Formula, Space group, System, Method, Remark, Result
4H-silicon carbide, -, "C vacancy neighboring C-site O, lowest-energy configuration for each charge state", HSE06 hybrid DFT, not checked against measurements, transition level above valence band (+1/0) 1.77 eV; pressure coefficient of the transition level's height above the valence band (+1/0) 4 meV/GPa; pressure coefficient of the transition level's depth below the conduction band (+1/0) -2 meV/GPa
GeSi3, No. 115, "Ge-site Pt, ordered phase of the alloy", r2SCAN with HSE06 band edges, "spin-orbit coupling matters here, and is left out; less sure for a partly filled d or f shell; this method missed its lab check", transition level above valence band (+1/0) 0.25 eV; transition level below conduction band (+1/0) 0.67 eV